AlSbAs<sub>2</sub> (Cm) by PET-OMAD-S (machine-learned potential) (remark: without LO-TO splitting) → highest zone-center phonon 323 cm⁻¹
omega-Nb, +1.5% uniaxial strain along [1-100] by DFT-HSE06 (remark: without LO-TO splitting) → highest zone-center phonon 200 cm⁻¹
HfPtPdCu (I-4m2), +2.4% biaxial strain in the (001) plane by optB88-vdW (remark: without LO-TO splitting) → highest zone-center phonon 171 cm⁻¹
CsAuMnTe2 (Cmme) by DFT-HSE06 (remark: not the ground state; without LO-TO splitting) → highest zone-center phonon 201 cm⁻¹
MgHfPtZn (F-43m), +1.5% biaxial strain in the (001) plane by DFT-HSE06 (remark: without LO-TO splitting) → highest zone-center phonon 276 cm⁻¹
BaHfBi<sub>2</sub> (R-3m), +2% biaxial strain in the (0001) plane by DFT-HSE06 (remark: without LO-TO splitting) → highest zone-center phonon 122 cm⁻¹
Sr<sub>2</sub>ScBiO<sub>6</sub> (R-3) by MACE-MPA-0+D3(BJ) (machine-learned potential) (remark: without LO-TO splitting) → highest zone-center phonon 700 cm⁻¹
Pb<sub>4</sub>SSe<sub>2</sub>Te (C2/m) by optB88-vdW (remark: without LO-TO splitting) → highest zone-center phonon 163 cm⁻¹
CdSnZn<sub>2</sub>Te<sub>4</sub> (I-4), +0.75% uniaxial strain along [001] by DFT-PBEsol (remark: without LO-TO splitting) → highest zone-center phonon 178 cm⁻¹
WMoIrCo (Pmmm) by DFT-r2SCAN (remark: without LO-TO splitting) → highest zone-center phonon 227 cm⁻¹
CdInGaSe<sub>2</sub>Te<sub>2</sub> (C2), +2.4% uniaxial strain along [001] by DFT-PBEsol (remark: without LO-TO splitting) → highest zone-center phonon 236 cm⁻¹
GeS<sub>2</sub> (P4<sub>1</sub>2<sub>1</sub>2) by DFT-PBEsol (remark: without LO-TO splitting) → highest zone-center phonon 419 cm⁻¹
Mn<sub>2</sub>N (P6<sub>3</sub>/mmc), +2.4% biaxial strain in the (0001) plane by MACE-MPA-0 (machine-learned potential) (remark: without LO-TO splitting) → highest zone-center phonon 406 cm⁻¹
PdAgCu (P3m1) by SevenNet-l3i5 (machine-learned potential) (remark: without LO-TO splitting) → highest zone-center phonon 205 cm⁻¹
Cu<sub>2</sub>AlBSe<sub>4</sub> (I-4) by DFT-PBEsol (remark: without LO-TO splitting) → highest zone-center phonon 549 cm⁻¹
Ni3AgN (Pm-3m), +3% biaxial strain in the (001) plane, other dimensions held by PET-OMat-S (machine-learned potential) (remark: without LO-TO splitting) → highest zone-center phonon 489 cm⁻¹
Ta<sub>2</sub>Zr<sub>5</sub> (I4/mmm) by DFT-PBEsol (remark: without LO-TO splitting) → highest zone-center phonon 183 cm⁻¹
purple plague (AuAl<sub>2</sub>) (Fm-3m) by DFT-PBEsol (remark: without LO-TO splitting) → highest zone-center phonon 264 cm⁻¹
MgZn<sub>2</sub>S<sub>3</sub> (P3m1), on the lattice of MgCd2S3 by PET-OMAD-S (machine-learned potential) (remark: without LO-TO splitting) → highest zone-center phonon 329 cm⁻¹
ScInPbBr6 (P312) by PET-OMat-S (machine-learned potential) (remark: without LO-TO splitting) → highest zone-center phonon 214 cm⁻¹
WGe2 (I4/mmm) by vdW-DF (remark: without LO-TO splitting) → highest zone-center phonon 239 cm⁻¹
HfZrNiS4 (Cm), +2% biaxial strain in the (001) plane, other dimensions held by DFT-r2SCAN (remark: without LO-TO splitting) → highest zone-center phonon 362 cm⁻¹
LiAsN2 (I-42d) by DFT-HSE06 (remark: without LO-TO splitting) → highest zone-center phonon 886 cm⁻¹
SnZnNa2STe3 (Cm, No. 8) by PET-OMat-S (machine-learned potential) (remark: without LO-TO splitting) → highest zone-center phonon 284 cm⁻¹